r²SCAN with HSE06 band edges gives Ga$_{Nd}$ in BaNdGaO$_{4}$ in P2$_{1}$2$_{1}$2$_{1}$ a number of unpaired spins in the -1 charge state (4f electrons not counted) of 1.
DFT (r2SCAN) predicts that La$_{2}$Au$_{6}$Ga in P$\bar{3}$m1 has a V$_{zz}$(Au) of -9.08 ×10²¹ V/m² and an EFG asymmetry (Au) of 0.59.
DFT (r2SCAN) predicts that Ca$_{2}$La$_{3}$Sn$_{3}$ in P6$_{3}$/mcm has a DOS(E$_{F}$) (with SOC) of 0.11 per eV per atom.
DFT (r2SCAN) predicts that AcRhSbO6 in P-31c has a Sb quadrupolar coupling constant C$_{Q}$ (absolute value) of 99.8 MHz, a maximum antimony nuclear quadrupole resonance (NQR) frequency of 29.8 MHz, a V$_{zz}$(O) of -9.45 ×10²¹ V/m², an EFG asymmetry (O) of 0.65, an O quadrupolar coupling constant C$_{Q}$ (absolute value) of 5.85 MHz and a maximum oxygen nuclear quadrupole resonance (NQR) frequency of 1.64 MHz.
DFT (r2SCAN) gives Cu$_{2}$GaBSe$_{4}$ in I$\bar{4}$ a hole effective mass including the polaron correction of 0.76 m_0.
r²SCAN+rVV10 predicts that BaAu$_{2}$SnSe$_{4}$ in Ama2 has an Au quadrupolar coupling constant C$_{Q}$ (absolute value) of 396 MHz and a maximum gold nuclear quadrupole resonance (NQR) frequency of 212 MHz.
HSE06 with spin–orbit coupling gives holes in the valence band of GaAlTe$_{2}$ in P$\bar{6}$m2 a maximum PF/τ at 900 K of 16 ×10¹⁰ W/(m K² s).
DFT (r2SCAN) gives Fe$_{2}$Al$_{3}$Si in Fd$\bar{3}$m (remark: The state that began with all its spins parallel has lost its moments, and lies 39 meV per spin above this order in r2SCAN, which is far less than parallel spins do in the model. So its spins don't follow the model, and none of these values can be relied on) a Θ$_{CW}$ of -783 K.
DFT (r2SCAN) predicts that CrMnRuSi in I$\bar{4}$m2 has a Mn quadrupolar coupling constant C$_{Q}$ (absolute value) of 19.9 MHz, a maximum manganese nuclear quadrupole resonance (NQR) frequency of 5.98 MHz, a V$_{zz}$(Ru) of -2.45 ×10²¹ V/m², an EFG asymmetry (Ru) of 0.00, a Ru quadrupolar coupling constant C$_{Q}$ (absolute value) of 27.2 MHz and a maximum ruthenium nuclear quadrupole resonance (NQR) frequency of 8.16 MHz.
hybrid DFT (HSE06) predicts that Cu$_{Hf}$ in a-Hf$_{33.33}$O$_{66.67}$ (mean over sites) (remark: this method missed its lab check; a learned potential made the glass) has a vertical charge transition level above the VBM, charge -1 to -2 of 2.75 eV, a vertical defect level below E$_{c}$, charge state -1 to -2 of 2.87 eV, a vertical charge transition level above the VBM, charge -2 to -1 of 0.52 eV and a vertical defect level below E$_{c}$, charge state -2 to -1 of 5.11 eV.
DFT (r2SCAN) gives Ca5PuN4 in C2/m an absolute local spin moment on Pu including SOC of 3.49 Bohr magnetons.
r²SCAN with spin–orbit coupling gives MnPdPt$_{2}$ in P4/mmm a Mn orbital magnetic moment (spin quantization axis along c) of 0.043 Bohr magnetons and an orbital moment μ$_{L}$ of Mn for spins parallel to the a axis of 0.044 Bohr magnetons.
DFT (r2SCAN) gives Hf$_{2}$RuPdSb$_{2}$ in I$\bar{4}$2d a hole effective mass including the polaron correction of 0.58 m_0.
DFT (r2SCAN) predicts that Au-197 Moessbauer spectrometry of Zr$_{4}$AuC$_{2}$Sb in P$\bar{6}$m2 has a ΔE$_{Q}$(Au) of -3.26 mm/s, a V$_{zz}$(Au) of -30.8 ×10²¹ V/m² and an EFG asymmetry (Au) of 0.00.
DFT (r2SCAN) gives Ti$_{6}$IrSn in Amm2 a V$_{zz}$(Ir) of -8.07 ×10²¹ V/m², an EFG asymmetry (Ir) of 0.87, an Ir quadrupolar coupling constant C$_{Q}$ (absolute value) of 159 MHz and a maximum iridium nuclear quadrupole resonance (NQR) frequency of 89.2 MHz.
r²SCAN with HSE06 band edges predicts that a vanadium substitutional on Y in YB$_{3}$O$_{6}$ in Ibam has a zero-phonon line for hole capture in charge state -1 of 3.61 eV, an E$_{rel}$ (h⁺ capture at q = -1) of 1.16 eV, a mean phonon energy ħω for hole capture at q = -1 of 82 meV, a lower bound to the Huang-Rhys S factor for hole capture at a centre in charge state -1 of 14.2, a classical energy barrier for hole capture by multiphonon emission at charge -1 of 1.30 eV and an emission maximum assuming radiative hole capture by a center of charge -1 of 2.45 eV.
DFT (r2SCAN) gives a film of V on Ga$_{2}$AsP(001) an interfacial energy per unit area (γ$_{int}$) of -0.07 J/m2.
DFT (r2SCAN) predicts that Lu(CH$_{3}$ON)$_{2}$(HCO$_{2}$)$_{3}$ in C2 has an rms displacement u$_{rms}$ of N along [100] at T = 298 K of 0.204 angstrom, an rms displacement u$_{rms}$ of N along [010] at T = 298 K of 0.135 angstrom, a u$_{rms}$,∥c(N, 298 K) of 0.171 angstrom, an rms displacement u$_{rms}$ of H along [100] at T = 298 K of 0.274 angstrom, an rms displacement u$_{rms}$ of H along [010] at T = 298 K of 0.235 angstrom and a u$_{rms}$,∥c(H, 298 K) of 0.241 angstrom.
DFT (r2SCAN) predicts that Ca$_{2}$Pd$_{3}$PtSn$_{4}$ in P$\bar{4}$m2 has a V$_{zz}$(Pt) of 3.95 ×10²¹ V/m² and an EFG asymmetry (Pt) of 0.00.
r²SCAN+rVV10 predicts that a CoGe(110)/NbP(001) stack (remark: the work of separation and contact potential missed their lab checks) has an interfacial work of separation of 2.67 J/m2, a shortest distance across the interface of 2.07 angstrom and a contact potential difference (CPD) of 0.33 eV.
DFT (r2SCAN) predicts that Ca$_{3}$Ir$_{2}$Ga$_{2}$ in Pbcm has a V$_{zz}$(Ir) of -27.5 ×10²¹ V/m², an EFG asymmetry (Ir) of 0.83, an Ir quadrupolar coupling constant C$_{Q}$ (absolute value) of 543 MHz and a maximum iridium nuclear quadrupole resonance (NQR) frequency of 302 MHz.
DFT (r2SCAN) predicts that orthorhombic Ag2SO4 in Fddd has an rms displacement u$_{rms}$ of O along [100] at T = 298 K of 0.188 angstrom, an rms displacement u$_{rms}$ of O along [010] at T = 298 K of 0.190 angstrom and a u$_{rms}$,∥c(O, 298 K) of 0.143 angstrom.
r²SCAN+rVV10 gives Bi2Na3Se6U in C2/m, no. 12 an average Na Bader charge of 0.86 e, an average Bi Bader charge of 1.17 e, an average U Bader charge of 1.84 e and an average Se Bader charge of -1.13 e.
r²SCAN+rVV10 gives LiHgCl3 in Cmc21 an EFG asymmetry (Li) of 0.17, a V$_{zz}$(Hg) of -27.9 ×10²¹ V/m² and an EFG asymmetry (Hg) of 0.49.
r²SCAN+U gives CuNiAuO$_{4}$ in Imma a V$_{zz}$(Au) of -11.9 ×10²¹ V/m², an EFG asymmetry (Au) of 0.49, an Au quadrupolar coupling constant C$_{Q}$ (absolute value) of 157 MHz and a maximum gold nuclear quadrupole resonance (NQR) frequency of 81.6 MHz.
hybrid DFT (HSE06) predicts that GaSb(100) on top of ZnSnSb$_{2}$(100), lattice match 3 (remark: not checked against measurements) has a hole barrier from GaSb into ZnSnSb$_{2}$ of -0.08 eV and an electron barrier from ZnSnSb$_{2}$ into GaSb of 0.21 eV.
B3LYP gives Magnéli phase Ti$_{4}$O$_{7}$ a net magnetic moment μ of 0.09 μ_B/atom.
DFT (r2SCAN) predicts that V8Rh in I4/mmm has an elastic stiffness C11 of 312 GPa, an elastic stiffness C12 of 130 GPa, an elastic stiffness C13 of 163 GPa, an elastic stiffness C33 of 312 GPa, an elastic stiffness C44 of 48.2 GPa and an elastic stiffness C66 of 26.2 GPa.
r²SCAN with spin–orbit coupling predicts that Co$_{2}$AlB$_{2}$ in Cmmm has a Co orbital magnetic moment (spin quantization axis along c) of 0.013 Bohr magnetons and an orbital moment μ$_{L}$ of Co with magnetisation parallel to [2 $\bar{3}$ 0] of 0.009 Bohr magnetons.
r²SCAN with spin–orbit coupling gives mobile electrons in Bi$_{3}$Te$_{2}$S in P$\bar{3}$m1 (remark: The undoped crystal's own electrons and holes change the coefficient by 10 μV/K or more up to 10²⁰ per cm³ at 300 K, up to 10²⁰ at 600 K and up to 10²¹ at 900 K, and the second set's often at heavier doping and lower temperature too. Those values, of which some even have their sign reversed, hang on the gap, and on giving electrons and holes the same relaxation time. r2SCAN usually makes a gap too narrow. HSE06 gives these bands a gap of 0.04 eV) a max. power factor/τ (Seebeck magnitude ≥ 100 μV/K, T = 600 K) of 10 ×10¹⁰ W/(m K² s).
DFT (r2SCAN) predicts that AuInSnS$_{3}$ in Cmcm has a V$_{zz}$(Au) of -43.3 ×10²¹ V/m², an EFG asymmetry (Au) of 0.01, an Au quadrupolar coupling constant C$_{Q}$ (absolute value) of 573 MHz and a maximum gold nuclear quadrupole resonance (NQR) frequency of 286 MHz.
r²SCAN with spin–orbit coupling predicts that MnNi$_{9}$Cu$_{2}$ in P4/mmm has a magnetocrystalline anisotropy K of -0.032 MJ/m³ and a magnetocrystalline anisotropy energy of -0.0026 meV per magnetic atom.